| Crystal | System | Method | Remark | per-cell infrared absorption intensity for light polarized normal to the surface [km/mol] |
|---|---|---|---|---|
| clean Si(001)-(2×1) surface | band of the rock of SiH3 bonded to Ge (2 modes per cell) at the reacting site after the step SiH4(g) → SiH3* + H* (at neighbouring atoms of two dimers in one row (bare Si and bare Ge)), 2.4 nm² cell | r2SCAN+rVV10 | not checked against measurements; this method's intensities are noisy on Si and Ge, and weak ones by twofold or more; the product may have lower forms | 0.6 |